First-principles data

Formula	Case	Functional	Remark	Core-level Nb 3d binding-energy shift (relative to Nb on Mo's site at charge -1) [eV]	Initial-state part of the Nb 3d shift (relative to Nb on Mo's site at charge -1) [eV]	Final-state (screening) part of the Nb 3d shift (relative to Nb on Mo's site at charge -1) [eV]
2H-MoS$_2$	H at an interstitial site neighboring a Nb-for-Mo substitution, 2H polytype, at the measured lattice, charge 0, atom: Nb with 6 S at 2.42 to 2.46 Å, part of the defect	r²SCAN ΔSCF	such values missed their lab check, which had only other elements	0.50	0.51	-0.01